| Formula | Symmetry | Case | Theory | Remark | Formation enthalpy [eV] |
|---|---|---|---|---|---|
| MoTaN2 | Pmm2, No. 25 | neutral molybdenum monovacancy, relative to the pure elements, supercell of 32 atoms | revTPSS | doubtful: it includes the strain energy of another functional's geometry | -0.1 |
| Al3GaO6 | R3, No. 146 | neutral oxygen monovacancy (site 2 of 2), relative to the pure elements, supercell of 40 atoms | SevenNet-l3i5 (machine-learned potential) | - | 7.0 |
| ScInN2 | P3m1 | neutral Sc vacancy, under -2% of biaxial strain in the (0001) plane, 36-atom cell, from the pure elements | PBEsol | - | 10.3 |
| natisite-type lithium titanium silicate | - | neutral antisite lithium on the titanium sublattice, relative to the pure elements, supercell of 36 atoms | rSCAN | doubtful: it includes the strain energy of another functional's geometry | 11.1 |
| lithium bismuthide | P6_3/mmc, No. 194 | neutral bismuth monovacancy, supercell size: 24 atoms, chemical potential limit: Li-rich | SevenNet-0+D3(BJ) (machine-learned potential) | - | 0.4 |
| ZnCdSSe | R3m, No. 160 | neutral cadmium monovacancy, relative to the pure elements, supercell of 28 atoms | PBEsol | - | 3.6 |
| Si3C | R-3m, No. 166 | neutral silicon monovacancy (next to 1 C), supercell size: 32 atoms, chemical potential limit: Si-rich | PBEsol | - | -0.6 |
| Hf2ThO6 | P-31m, No. 162 | neutral hafnium interstitial, relative to the pure elements, supercell of 27 atoms | r2SCAN+D3(BJ)-ATM | - | 4.0 |
| Bi2Sb2Se3Te3 | P-1, No. 2 | neutral antisite bismuth on the antimony sublattice, relative to the pure elements, supercell of 30 atoms | MACE-MPA-0+D3(BJ) (machine-learned potential) | - | -0.3 |
| HgZnSiSe4 | I-4 | neutral Si vacancy, 35-atom cell, from the pure elements | PBE | - | 2.6 |
| Zr2Hf2C3N | R-3m, No. 166 | neutral nitrogen interstitial, relative to the pure elements, supercell of 32 atoms | PBEsol | - | 2.3 |
| zeta′-SnAu5 | - | neutral gold interstitial, supercell size: 24 atoms, chemical potential limit: Sn-rich | PET-OMAD-S (machine-learned potential) | - | 1.8 |